DFT results

Within rev-vdW-DF2, the band of the antisymmetric Si-O stretch of O bonded to two Si (the 3rd highest in wavenumber of 3 such; one mode per cell) on amorphous SiO2 with 2.1 OSiMe3 and 2.1 OH per nm² (1.5 nm² cell) (remark: not checked against measurements; one small patch, and a learned potential made the glass) is found to have an IIR per cell (E ⊥ surface) of 42 km/mol.
The band of the rock of SiH2 bonded to two Si (one mode per cell) at the reacting site before the step Cl* + H* → HCl(g) (with one atom from each of two neighbouring top atoms that aren't dimerised (SiH-Cl and SiH-H); each site atom also has an outer H) on otherwise H-covered Si(001)-2×1 (2.4 nm² cell) was studied in GGA-PBEsol (remark: not checked against measurements; less sure, as it couples to atoms that were held), where its IIR per cell (E ⊥ surface) equals 0.0 km/mol.